Within r2SCAN+U, KMnF2 (Pmmm) is found to have a ΔHf of -2.35 eV per atom.